Calculated properties

Within r2SCAN+D3(BJ), substitutional Hg on the In site in InGa₃Al₂As₆ (P1) (substitution level 1/4) (remark: doubtful) is found to have a substitution energy E_sub of 1.5 eV.

La₅AgPb₃ (P6₃/mcm) was studied in PBEsol, where its DOS within ~0.4 eV of EF equals 1.029 states/eV per atom.

Within PBEsol, a neutral Ga vacancy (5-fold site) in YCu2Ga2 (P4/nmm) (30-atom cell, from the pure elements) is found to have an E_f of 2.0 eV.

Within optB86b-vdW, Sc₃SeS₂ (Immm) (remark: doubtful: it includes the strain energy of another functional's geometry) is found to have a formation energy of -1.9 eV per atom.

Within PET-OMat-S+D3(BJ) (machine-learned potential), the neutral Se vacancy (site 2 of 6) in β-KP₂BiSe₆ (supercell size: 40 atoms, reference: pure elements) is found to have an E_f of 0.7 eV.

Within MACE-MPA-0 (machine-learned potential), substitutional Sn on the As site in La₅In₂As (I4/mcm) (substitution level 1/4) is found to have a substitution energy E_sub of 0.7 eV.

Within MACE-MPA-0 (machine-learned potential), the (100) surface of Ag5Cu4 (Fmm2) (7.8 Å film) is found to have a surface energy per unit area of 0.9 J m-2.

Within r2SCAN+SOC, La₃RhAl₃Sn₂ (P6̄2m) is found to have a DOS within ~0.2 eV of EF of 0.374 states/eV per atom.